Simulation summary

Q: What does r²SCAN+rVV10//rev-vdW-DF2 give for the reaction MoBr4(gas) + 12 SiHCl3(gas) ⟶ MoSi2(solid) + 4 SiBrCl3(gas) + 6 SiCl4(gas) + 6 H2(gas) (remark: this method missed its lab check, putting depositions too far uphill)?
A: The electronic energy change of the reaction, ΔE is -3.18 eV, the Δ_rG at 200 °C, p_i = 1 bar for every gas is -4.02 eV, the Δ_rG at 300 °C, p_i = 1 bar for every gas is -4.15 eV and the Δ_rG at 400 °C, p_i = 1 bar for every gas is -4.29 eV.

Task: estimate the DFT-HSE06 result for a Pd substitutional on Zr (Pd_{Zr}) in monoclinic zirconium(IV) oxide (space group P21/c, No. 14) (charge -3, spin 1/2, about C1 symmetry, nucleus: Zr with 7 O at 2.06 to 2.32 Å, 2.93 Å from the atom with the most spin) (remark: hardly checked against measurements for such a metal; the isotropic part lacks core polarization).
Answer: b(⁹¹Zr) (axial hf coupling, A∥ = a + 2b) -0.24 MHz

Task: estimate the DFT-r2SCAN result for an In atom (bonded to 6 O; 3.69 Å from the defect) at an O vacancy holding one H (charge -1; as H on metal; the missing O was bonded to 2 In and 1 Ga; nearest metals Ga at 2.0 Å, In at 2.4 Å, In at 2.4 Å, Zn at 3.1 Å and Ga at 3.1 Å) in amorphous In-Ga-Zn oxide (In:Ga:Zn = 2:1:3) (remark: not checked against measurements; a learned potential made the glass; it may ionize in a larger cell; metals trap two of the electrons, and in HSE06 such forms are almost never as stable as charge +1; includes a lasting rearrangement of the glass; without the cell's charged background, about 0.2 eV higher per unit of positive charge; with the core hole its sign may differ).
Answer: initial-state chemical shift of the In 1s binding energy from its mean in the defect-free film -0.09 eV and initial-state In 1s core-level shift (CLS) from the same atom's binding energy in the pristine structure -0.04 eV

Q: What does r²SCAN with HSE06 band edges give for Bi on Al's site in InAlP2 (space group P-4m2) (remark: spin-orbit coupling matters here, and is left out)?
A: The (+1/+2) thermodynamic transition level above the valence band edge is 0.32 eV, the (+1/+2) thermodynamic transition level below the conduction band edge is 1.95 eV, the (0/+1) thermodynamic transition level above the valence band edge is 0.91 eV and the donor ionization energy (0/+1) is 1.36 eV.

Q: What does DFT-HSE06 give for Pca21 HfO2 with Se replacing 3.12% of the anions (stress-free, Hf32O62Se2 cell) (remark: not checked against measurements)?
A: The calculated bandgap (counting any defect levels) is 3.57 eV.

Task: estimate the rev-vdW-DF2//r²SCAN+rVV10 result for the etch step *AlF2 + *O + HF(g) + H2O(g) → *AlF2-F + *O-H + H2O(g), where F is shared with Al (HF splitting its H-F bond over AlF2 and O, with H2O as the proton's relay) on amorphous Al2O3 with 7.2 F per nm² (at a site with one Al that starts bonded to F at 1.65, F at 1.72, O at 1.79 and O at 1.82 Å, 1.11 nm² cell) (remark: not checked against measurements; a higher saddle may lie on the way; one patch of a glass that a learned potential made; one site of one small amorphous model; other bonds change too; the barrier may be largely the molecule's release from another site; the molecule first splits at other atoms; the saddle covers only a later part of the step; the saddle covers only part of the step; the surface is metastable, as it has a lower form).
Answer: energy barrier for the reverse reaction, starting from an intermediate 0.44 eV

Q: What does HISS give for a Zn monovacancy adjacent to a N substitutional on O (V_{Zn}–N_{O}) in wurtzite zinc monoxide (space group P63mc, No. 186) (net spin 0 μB at charge +3 and 1 μB at charge +2, in a metastable form at charge +2) (remark: it has rearranged away from the named sites; the same atoms are lower as another defect; one charge is never the lowest (negative U); from an extrapolated curve; such barriers missed their lab check, and real ones can be far lower)?
A: The classical activation energy for electron capture at charge +3, from the CC diagram is 0.00 eV, the Marcus barrier for conduction-band electron capture by the +3 charge state is 0.00 eV and the ΔE_b for h⁺ capture (Marcus), initial charge state +2 is 0.00 eV.

Task: estimate the HSE06 on r²SCAN geometries result for an O atom (bonded to 1 In and 3 Zn; 3.96 Å from the defect) at interstitial H (charge -1; as a hydroxyl; nearest metals Zn at 2.4 Å, In at 2.6 Å, Ga at 2.6 Å, Ga at 2.6 Å and Zn at 2.7 Å) in amorphous oxide with a metal composition of In:Ga:Zn = 1:3:6 (remark: such values missed their lab check; a learned potential made the glass; metals trap two of the electrons, and in HSE06 such forms are almost never as stable as charge +1).
Answer: oxygen-17 quadrupolar coupling C_Q 2.98 MHz